Simulation summary

We ran PBEsol+DMFT on the Ta-Ti-Ir compound Ta2TiIr (Fm-3m) and found that its long-time d-shell moment in the paramagnet (maximum over sites) is 0.180 μB, its largest instantaneous d-electron local moment is 1.642 μB and its m*/m_band is 1.117.
When ordered Mo0.5W0.5N (P-6m2) is calculated with PBEsol+DMFT, the long-time d-shell moment in the paramagnet (maximum over sites) is 0.151 μB, the largest instantaneous d-electron local moment is 1.732 μB and the m*/m_band is 1.086.
We ran PBEsol+DMFT on the nickel copper telluride NiCuTe (F-43m) (-2% biaxial strain in the (001) plane) and found that its long-time d-shell moment in the paramagnet (maximum over sites) is 0.066 μB, its largest instantaneous d-electron local moment is 0.926 μB and its m*/m_band is 1.202.
We ran PBEsol+DMFT on 3R-NbS2 and found that its long-time d-shell moment in the paramagnet (maximum over sites) is 0.270 μB, its largest instantaneous d-electron local moment is 1.690 μB and its m*/m_band is 1.178.
We ran PBEsol+DMFT on Rb2MnI4 (I4/mmm) (-2.25% biaxial strain in the (001) plane, other dimensions held) and found that its long-time d-shell moment in the paramagnet (maximum over sites) is 4.847 μB and its largest instantaneous d-electron local moment is 4.862 μB.
We ran PBEsol+DMFT on C1 La1 Mo2 Si2 (P4/mmm) and found that its long-time d-shell moment in the paramagnet (maximum over sites) is 0.153 μB, its largest instantaneous d-electron local moment is 1.723 μB and its m*/m_band is 1.112.
When Mn1 O6 Se1 Sr2 (I4/m) (on the lattice of Sr2MnTeO6) is calculated with PBEsol+DMFT, the long-time d-shell moment in the paramagnet (maximum over sites) is 3.253 μB and the largest instantaneous d-electron local moment is 3.447 μB.
We ran PBEsol+DMFT on the copper zinc oxide Cu2Zn3O5 (R3m) (on the lattice of Cd2Zn3O5) and found that its long-time d-shell moment in the paramagnet (maximum over sites) is 0.967 μB and its largest instantaneous d-electron local moment is 0.986 μB.
When 2H-CuAlO2 (P63/mmc) is calculated with PBEsol+DMFT, the long-time d-shell moment in the paramagnet (maximum over sites) is 0.000 μB and the largest instantaneous d-electron local moment is 0.364 μB.
We ran PBEsol+DMFT on As1 Ge1 V1 (I4mm) and found that its long-time d-shell moment in the paramagnet (maximum over sites) is 0.227 μB, its largest instantaneous d-electron local moment is 1.888 μB and its m*/m_band is 1.258.
We ran PBEsol+DMFT on the Ti-Ta compound TiTa3 (P4/mmm) and found that its long-time d-shell moment in the paramagnet (maximum over sites) is 0.260 μB, its largest instantaneous d-electron local moment is 1.626 μB and its m*/m_band is 1.083.
We ran PBEsol+DMFT on B2 CoAl and found that its long-time d-shell moment in the paramagnet (maximum over sites) is 0.146 μB, its largest instantaneous d-electron local moment is 1.314 μB and its m*/m_band is 1.381.
When the Fe-Al compound FeAl (Imma) (+3% biaxial strain in the (001) plane, other dimensions held) is calculated with PBEsol+DMFT, the long-time d-shell moment in the paramagnet (maximum over sites) is 1.432 μB, the largest instantaneous d-electron local moment is 2.130 μB and the m*/m_band is 3.849.
We ran PBEsol+DMFT on Ag1 As1 Cu1 O4 (I-4) (+4.5% shear strain between [100] and [001]) and found that its long-time d-shell moment in the paramagnet (maximum over sites) is 0.888 μB and its largest instantaneous d-electron local moment is 0.961 μB.